DFT results

Q: What does r2SCAN meta-GGA give for the (11-20) surface of BaZnGa [P63/mmc] (4.4 Å film)?
A: The work function is 2.77 eV.

Task: estimate the HSE06 hybrid DFT result for a (110) slab of Ti8C2N3 [C2/m] (film thickness 10.2 Å).
Answer: work function 3.25 eV

Q: What does HSE06 hybrid DFT give for a (11-20) slab of Pt4Cu3Al3 [P3m1] (film thickness 4.2 Å)?
A: The work function is 4.76 eV.

Task: estimate the r2SCAN+SOC result for the (010) surface of IrPdSi2 [Pmc21] (6.1 Å film).
Answer: work function 4.32 eV

Task: estimate the optB88-vdW result for a (001) slab of RuAsTe [P21/c] (film thickness 14.7 Å).
Answer: work function 4.77 eV

Q: What does r2SCAN+SOC give for a (110) slab of TiPt2Cu [P4/mmm] (film thickness 6.8 Å)?
A: The work function is 4.90 eV.

Task: estimate the HSEsol result for a (010) slab of AuZn5 [P21/m] (film thickness 12.0 Å).
Answer: work function 4.03 eV

Task: estimate the r2SCAN+D3(BJ) result for a (110) slab of Ti2NbSn [Ama2] (film thickness 10.7 Å).
Answer: work function 3.86 eV

Task: estimate the r2SCAN+SOC result for a (11-20) slab of BaCu2Si [P63/mmc] (film thickness 10.3 Å).
Answer: work function 2.81 eV

Q: What does DFT (PBEsol) give for a (10-10) slab of Sc3Ga4Ge2 [P-62m] (film thickness 17.8 Å)?
A: The work function is 3.62 eV.

Q: What does HSE06 hybrid DFT give for a (101) slab of Nb2MoGa2 [P4/mbm] (film thickness 9.3 Å)?
A: The work function is 4.00 eV.

Task: estimate the DFT (PBEsol) result for a (110) slab of TaV2Fe3 [P4/mmm] (film thickness 9.9 Å).
Answer: work function 4.68 eV

Q: What does r2SCAN meta-GGA give for a (001) slab of NaPoSe2 [I41/amd] (film thickness 11.9 Å) (remark: doubtful)?
A: The work function is 4.37 eV.

Q: What does r2SCAN+rVV10 give for a (100) slab of MgNiSn2 [Cmmm] (film thickness 4.6 Å)?
A: The work function is 4.22 eV.

Q: What does DFT (PBEsol) give for a (110) slab of V4WIr5 [P4/mmm] (film thickness 3.9 Å)?
A: The work function is 4.73 eV.

Task: estimate the DFT (PBEsol) result for a two-dimensional structure of Hf2TaS3Se3 (remark: doubtful).
Answer: work function 5.03 eV

Task: estimate the r2SCAN meta-GGA result for the neutral V_Hf defect in a sheet of HfTi2Te6 (periodic cell with 36 atoms).
Answer: work function 5.25 eV

Q: What does BEEF-vdW give for Ta substituting for Hf (site 1 of 3) in a sheet of Hf3ZrSeTe7 (1 in 12)?
A: The work function is 5.04 eV.

Task: estimate the DFT-LDA result for a two-dimensional structure of Nb2CSSe [P3m1] (2 monolayers) (remark: doubtful).
Answer: work function 5.27 eV

Q: What does HSE06 hybrid DFT give for the (100) surface of NbW4Mo [C2/m] (15.5 Å film)?
A: The work function is 4.27 eV.

Q: What does HSE06 hybrid DFT give for a (010) slab of Sr2Ag2In [C2/c] (film thickness 6.1 Å)?
A: The work function is 2.79 eV.

Q: What does r2SCAN+D4 give for a (11-20) slab of ordered Mg0.4Cd0.6S [R-3m] (film thickness 5.6 Å)?
A: The work function is 4.80 eV.

Task: estimate the r2SCAN meta-GGA result for a (100)-oriented film of Ru5Rh (t_film ≈ 12 Å, surface ∥ parent {10-11}_hex, Ni replacing the outermost Ru).
Answer: work function 4.95 eV

Q: What does rVV10 give for a sheet of Zr2SSe2Te [Cm] (2 layers) (remark: doubtful)?
A: The work function is 5.21 eV.